{"formula": "Fe3InSi2", "sg": "P6/mmm, no. 191", "xc": "r2SCAN", "bulk modulus B [GPa]": 137}